First-principles data

Crystal; Space group; Case; Functional; Remark; Result
the aqueous cleavage of the Si-N bond of Si(NH2)2F-NHSiH3 (a cluster model of silicon nitride) by HF; -; 4 further explicit waters, etchant at 1 mol/L, associative path; ωB97M-V/SMD//B3LYP-D4; "this method missed its lab check; a structure keeps a stray imaginary mode; the vibrations don't confirm a saddle"; electronic energy of the fifth transition state relative to the separated reactants (H transfer) -109.2 kJ/mol
bare Ir(111); -; "surface Ir atom (bonded to 9 Ir, and to C of the adsorbate; 0.1 Å above the adsorbate-free surface's top heavy atom) beside intact adsorbed (1,3-cyclohexadiene)(methylcyclopentadienyl)iridium, coverage 0.98 per nm²"; r2SCAN on r2SCAN+rVV10 geometries; partly dissociated, with a bond stretched by over 18%; "ground-state Bader charge of Ir 0.08 e; atoms-in-molecules (AIM) charge on Ir with the core vacancy present and its charge counted -0.10 e"
ZnO (P63mc) with Nb on 2.78% of the Zn sites (1.2×10²¹ cm⁻³); -; periodic array of neutral dopants, at the undoped r2SCAN lattice, site symmetry m, no spin-orbit coupling; LAK on r2SCAN geometries; "not checked against measurements; another form is close in energy, and other methods may prefer it"; "mean energy of the lowest majority-spin Nb d level in the conduction band (above the valence band edge) 2.55 eV; bottom of the lowest majority-spin Nb d level in the conduction band (above the valence band edge) 2.41 eV; top of the lowest majority-spin Nb d level in the conduction band (above the valence band edge) 2.68 eV; occupancy of the lowest majority-spin Nb d level in the conduction band 93 %; share on Nb of the lowest majority-spin Nb d level in the conduction band 72 %"
4H-SiC; -; Ta at the Si position (Ta_Si), at a cubic (k) Si lattice site, total spin moment 0 μB in the +1 charge state and 1 μB in the 0 charge state; HISS; such values missed their lab check; "Franck–Condon shift dFC in charge state +1, from the geometry of charge state 0 0.41 eV; dimensionless Huang–Rhys coupling constant S for the defect relaxing in charge state +1 from its charge 0 geometry 9.9; effective mode energy in charge state +1, one-dimensional +1/0 configuration coordinate 35 meV; Franck–Condon shift dFC in charge state 0, from the geometry of charge state +1 0.37 eV; dimensionless Huang–Rhys coupling constant S for the defect relaxing in charge state 0 from its charge +1 geometry 9.3; effective mode energy in charge state 0, one-dimensional +1/0 configuration coordinate 33 meV"
ordered Sc0.125Al0.875N; #8; C at the N position (C_N), ordered alloy, 4b site with 3 Al and 1 Sc nearest neighbors at an average distance of 1.91 Å; r2SCAN with HSE06 band edges; "such peaks were too low in GaN; this method missed its lab check on levels"; peak emission energy Eem for electron capture at charge 0 (if radiative) 2.04 eV
α-cristobalite SiO2(101) with 4.9 single silanols per nm²; -; "etch step (*O)2TiF2 + HF(g) → (*O)TiF3 + *OH (HF breaking the Ti-O back bond; once the site has reacted with 1 HF; Ti in place of the reacting Si atom; the site also has a dative bond to *OH), 1.63 nm² cell"; HSE06-D3(BJ)//r2SCAN+rVV10 with a ωB97M-V cluster correction; not checked against measurements; "reactant adsorption energy (negative if bound) -0.67 eV; energy of reaction (infinitely separated reactants to product) -0.38 eV"
bare W(110); -; "reaction [C2H3O2]* + HfCpCl3 → Cl* + [C2H3O2]Hf(C5H5)Cl2* (HfCpCl3 = trichloro(cyclopentadienyl)hafnium) at a full inhibitor layer of acetic acid (bound by AcOH → C2H3O2* + ½ H2; 7.4 per nm²), less one molecule per cell,, 1.48 nm² cell"; r2SCAN+rVV10; "not checked against measurements; an unconfirmed saddle"; "saddle-point energy relative to the isolated reactants 1.74 eV; activation barrier from the adsorbed state 2.16 eV"
splitting of CCHCHCHCCC* into CCHCHCHC* + C2* on the mixed aluminum/cobalt-terminated CoAl(110) surface; -; -; harmonic transition-state theory on rev-vdW-DF2; this method missed its lab check on barriers; "lg(k_fwd/s⁻¹) at 200 °C 9.8; lg(k_fwd/s⁻¹) at 300 °C 10.3; lg(k_fwd/s⁻¹) at 400 °C 10.7"
diamond cubic Si; Fd-3m; As on Si's site next to Pt on Si's site, charge 0, spin 1/2, about Cs symmetry, nucleus: Si with 3 Si at 2.34 to 2.36 Å and 1 As at 2.38 Å, 3.88 Å from the atom with the most spin, mean of 2 alike; DD-PBE0 on HSE06 geometries; the isotropic part lacks core polarization; "isotropic hyperfine interaction with the ²⁹Si nucleus -12.4 MHz; anisotropic part b of the silicon-29 hyperfine interaction (where A∥ = a + 2b) -1.97 MHz"
β-Si3N4(0001) with 6.0 NH2 and 6.0 NH per nm²; -; "band of the wag of NH2 bonded to two Si (one mode per cell) at the reacting site after the step N-MoCl4* + NH3 → N-MoCl3(NH2)* + HCl (earlier: MoCl5 binds at N-H and loses Cl as HCl; one surface proton had also moved), 1.5 nm² cell"; PBEsol; "such values missed their lab check in r2SCAN+rVV10; the product may have lower forms"; harmonic vibrational frequency 1250 1/cm
C substituting for Si at the coincidence interface of B20 CoSi(001) with Ti-terminated TiN(111); -; substituting for Si 1.2 Å from the interface plane, one solute atom per 1.15 nm², matched at 6:15 surface cells, rotated by 0°, TiN strained by 1.5% and -2.4%; r2SCAN; "not checked against measurements; an idealized interface, with no sites tried inside the TiN; may not be fully relaxed; the host has moments that may be an artifact; the interface was relaxed in a higher electronic state"; bulk-to-segregation-site energy difference for the solute, substitutional in bulk CoSi as reference (negative = exothermic segregation) -2.10 eV
gas-phase reaction Si(CH3)3(OCH3) + Si(NH2)4 → Si(CH3)3(NHSi(NH2)3) + CH3OH; -; "second reactant: a molecular model of an amino group; surface modeled: silicon nitride"; ωB97M-V//ωB97X-D3(BJ); not checked against measurements; enthalpic barrier at 298 K from infinitely separated reactants along the singlet reaction path 132.5 kJ/mol
the gas-phase dissociation LaCl3(AsH3)⁻ → LaCl3⁻ + AsH3; -; -; ωB97M-V//ωB97X-D3(BJ); not checked against measurements; reaction energy for dissociation at 0 K 0.21 eV
zincblende Si0.5Ge0.5; -; O interstitial (O_i), an ordered alloy, charge 0, Cs symmetry, local vibrational mode: the 2nd highest of 2; HSE06 at r2SCAN's lattice; -; harmonic frequency calculated in the 64-atom host supercell with one k-point 503 1/cm
the gas-phase reaction SnMe2F2 → SnMe2F + F; -; -; a collision-limit estimate on ωB97M(2)//PBE0-D3(BJ); not checked against measurements; "log10(k∞,max/s⁻¹) at 200 °C -38.7; log10(k∞,max/s⁻¹) at 300 °C -28.9; log10(k∞,max/s⁻¹) at 400 °C -22.0"
unsupported (100) nanosheet comprising 6 cationic layers of orthorhombic Pca21-HfO2; -; c-axis polarization, NH-for-O substitution on both sides of the slab (2 per side, cell area 25 Å²); one-shot HSE06 on r2SCAN+rVV10 orbitals and geometries; "not checked against measurements; sensitive to the arrangement of H"; IP − IP_bare (each from the bulk valence band edge and averaged over both faces) -2.14 eV
gaseous RhO2; -; name: rhodium dioxide; B2GP-PLYP-D3(BJ)//ωB97X-D3(BJ); not checked against measurements; "EA_vert 2.30 eV; electron affinity E(optimized neutral) − E(optimized anion) 2.45 eV"
an isolated pair of neutral Ti and Kr atoms; -; lowest electronic state found, head-on collision, by centre-of-mass energy; scalar-relativistic r2SCAN; not checked against measurements; "minimum internuclear distance at a collision energy of 1000 eV 0.553 Å; minimum internuclear distance at a collision energy of 3000 eV 0.384 Å"
organosilica glass (SiCOH) with Si:CH3 = 3:1 (model composition Si30C10O55H30); -; one N2 molecule, at rest in the lowest-energy site of one cell, centered 3.42 Å from the nearest atom of the pristine glass, shortest contact N–H 3.15 Å; r2SCAN+rVV10; the glass is a bond-switching model; "highest harmonic frequency of the guest (host atoms fixed) 2500 1/cm; 2nd highest harmonic normal-mode frequency of the gas species with the glass network fixed 80 1/cm; harmonic wavenumber ν̃ of the 3rd highest guest mode in a rigid glass matrix 60 1/cm; 4th highest guest harmonic frequency in the frozen-host approximation 40 1/cm; 5th highest guest harmonic frequency in the frozen-host approximation 40 1/cm"
the reaction Mo(PF2)(PF3)2* → Mo(PF2)(PF3)* + PF3* on Mo(110); -; -; r2SCAN+rVV10//rev-vdW-DF2; "the same calculation in rev-vdW-DF2 missed its lab check; further bonds break past the saddle"; reaction barrier measured from the adsorbed reactant 0.39 eV
reaction CCCC* → 2 C2* on Ni-terminated δ-Ni2Si(100) (axes b < a < c); -; -; harmonic transition-state theory on r2SCAN+rVV10//rev-vdW-DF2; the same calculation in rev-vdW-DF2 missed its lab check on barriers; "lg(k_fwd/s⁻¹) at 200 °C 3.2; lg(k_fwd/s⁻¹) at 300 °C 4.8; lg(k_fwd/s⁻¹) at 400 °C 5.8; log10(k_rev/s⁻¹) at 300 °C, per site at unit coverages 2.1"
tetragonal GeO2; -; defect pair of a H interstitial and Si at the Ge position (H_i–Si_Ge), charge +1, atom: Si with 6 O at 1.71 to 2.04 Å, part of the defect; r2SCAN; -; ground-state Bader charge of Si 3.24 e
oxygen–sodium neutral-atom pair in isolation; -; most stable electronic state found within the spin-unrestricted approach; scalar-relativistic r2SCAN; -; "⟨S^2⟩ at 0.7 Å separation 0.75; ⟨S^2⟩ at 0.8 Å separation 0.75; ⟨S^2⟩ at 0.9 Å separation 0.75; ⟨S^2⟩ at 1 Å separation 0.75; ⟨S^2⟩ at 1.1 Å separation 0.75; ⟨S^2⟩ at 1.2 Å separation 0.75"
amorphous Si40C44H60 (SiC:H, [H] = 42 at.%); -; one Kr atom, site of lowest insertion energy in one supercell, nearest atom of the unperturbed glass 1.64 Å from its center, tightest contact Kr–H 2.37 Å; rev-vdW-DF2 on r2SCAN+rVV10 geometries; "not checked against measurements; the glass is a bond-switching model"; incorporation energy relative to the isolated gas species (negative if bound) 0.75 eV